r2SCAN predicts that Li₄CuSeO₆ in No. 12 has a volume of 8.6 Å³/atom. r²SCAN+rVV10 predicts that K₄Ra₂SnAs₄ in No. 173 has a volume of 35.7 Å³/atom. r2SCAN predicts that KY₂SbTe₂ in No. 164 has a volume of 33.7 Å³/atom. r²SCAN+D4 predicts that S2O3Cl3 in P-1 (no spin) has a volume of 21.9 Å³/atom.